compound & symmetry & system & method & remark & surface energy [J/m²] \\
\hline
ZrHf$_2$C$_2$N & P$\bar{3}$m1, #164 & (10$\bar{1}$0)-oriented surface, slab thickness = 5.6 Å & PET-OMat-S (machine-learned potential) & - & 3.38 \\
Sc4TiN5 & I4/mmm & (110) surface, 6.6 Å film & PET-OMAD-S (machine-learned potential) & - & 1.34 \\
FeAuSb4 & P21/c & (001) surface, 12.9 Å film & LDA & doubtful: it includes the strain energy of another functional's geometry & 0.67 \\
Al$_5$NiCo$_2$ & I4mm, #107 & (1 0 0)-oriented surface, slab thickness = 7.9 Å & PBEsol & - & 1.65 \\
Cu$_5$Ni & C2/m, #12 & (1 0 0)-oriented surface, slab thickness = 3.8 Å & MEAM (force field) & - & 1.40 \\
RuV$_3$ & Fm$\bar{3}$m, #225 & (1 1 0)-oriented surface, slab thickness = 6.3 Å & PBEsol & - & 3.16 \\
HgSnCs$_2$Br$_6$ & R$\bar{3}$, #148 & (11$\bar{2}$0)-oriented surface, slab thickness = 12.0 Å & HSE06 & - & 0.05 \\
ordered Mg$_{0.5}$Hg$_{0.5}$S & Pna2$_1$, #33 & (0 1 0)-oriented surface, slab thickness = 8.1 Å & TM & doubtful: it includes the strain energy of another functional's geometry & 0.42 \\
SnInCu & P4/nmm, #129 & (1 0 0)-oriented surface, slab thickness = 4.5 Å & r2SCAN & - & 0.63 \\
ZnInGa & C2/m & (001) surface, 17.9 Å film & r2SCAN & doubtful: it includes the strain energy of another functional's geometry & 0.76 \\
ZnAu$_4$LaMg$_2$ & R$\bar{3}$m, #166 & (11$\bar{2}$0)-oriented surface, slab thickness = 9.0 Å & PET-OMAD-S (machine-learned potential) & - & 0.88 \\
cesium magnesium tribromide (10-10) & P6_3/mmc, #194 & 6.5 Å thin film & LAK & doubtful: it includes the strain energy of another functional's geometry & 0.14 \\
Nb$_5$Ta$_4$ & I4/mmm, #139 & (1 0 0)-oriented surface, slab thickness = 4.9 Å & r2SCAN & - & 2.53 \\
GaCuPdLa & R3m, #160 & (11$\bar{2}$0)-oriented surface, slab thickness = 8.7 Å & PET-OMat-S (machine-learned potential) & - & 0.99 \\
Y$_6$C$_2$NTe$_3$ & C2/m, #12 & (0 1 0)-oriented surface, slab thickness = 16.9 Å & HSE06 & doubtful: it includes the strain energy of another functional's geometry & 1.21 \\
BiIrP & P2$_1$/c, #14 & (0 0 1)-oriented surface, slab thickness = 11.7 Å & r2SCAN & - & 1.16 \\